DFT results

Task: estimate the HSE result for Cs7Au5O2 in Immm.
Answer: calculated minimum vertical gap between the valence and conduction bands 1.91 eV

Task: estimate the HSE result for WMoO6 in R3, no. 146.
Answer: calculated minimum vertical gap between the valence and conduction bands 3.59 eV

Q: What does HSE give for RaCuScSe2S in Cmcm, no. 63?
A: The calculated minimum vertical gap between the valence and conduction bands is 1.89 eV and the calculated density is 6.08 g/cm^3.

Task: estimate the HSE result for Cs2Mn2CrSe4 in Ibam.
Answer: calculated minimum vertical gap between the valence and conduction bands 2.04 eV and calculated density 4.43 g/cm^3

Q: What does HSE give for SrHgO2 in P2/c, no. 13?
A: The calculated minimum vertical gap between the valence and conduction bands is 4.32 eV.

Q: What does r2SCAN+rVV10 give for Ag2ReI6 in P-62m, no. 189?
A: The calculated minimum vertical gap between the valence and conduction bands is 0.43 eV.

Task: estimate the HSE result for BaSiO2(OH)2 in Fdd2.
Answer: calculated minimum vertical gap between the valence and conduction bands 6.75 eV

Task: estimate the GGA-PBE result for Pb3IF5 in P21/m.
Answer: calculated minimum vertical gap between the valence and conduction bands 3.25 eV

Task: estimate the HSE result for IrTeBr in R3m, no. 160.
Answer: calculated minimum vertical gap between the valence and conduction bands 2.36 eV

Task: estimate the GGA-PBE result for double perovskite Cs2KInF6.
Answer: calculated minimum vertical gap between the valence and conduction bands 5.51 eV

Q: What does r2SCAN0 give for Ba2MgF6 in I4/mmm, no. 139?
A: The calculated minimum vertical gap between the valence and conduction bands is 10.25 eV and the calculated density is 5.22 g/cm^3.

Task: estimate the r²SCAN result for K8Fe3S8 in C2, no. 5.
Answer: calculated minimum vertical gap between the valence and conduction bands 1.14 eV

Q: What does r2SCANh give for Zn2Si2AsP3 in Pc, no. 7?
A: The calculated minimum vertical gap between the valence and conduction bands is 2.22 eV, the calculated density is 3.78 g/cm^3 and the energy relative to competing phases is 11 meV atom⁻¹.

Task: estimate the HSE result for Zn2Mn3O8 in R-3m.
Answer: calculated minimum vertical gap between the valence and conduction bands 2.74 eV

Q: What does HSE give for barite (BaSO4)?
A: The calculated minimum vertical gap between the valence and conduction bands is 8.13 eV, the calculated density is 4.39 g/cm^3 and the energy relative to competing phases is -153 meV atom⁻¹.
In experiments on BaSO4 (Pnma), the density is 4.5 g/cm³ (rhombic).

Task: estimate the HSE result for LiNbO3 in P42/mnm.
Answer: calculated minimum vertical gap between the valence and conduction bands 3.80 eV
When LiNbO3 (R3c) is measured, the smallest direct gap is 3.8 eV (single crystal, optical absorption).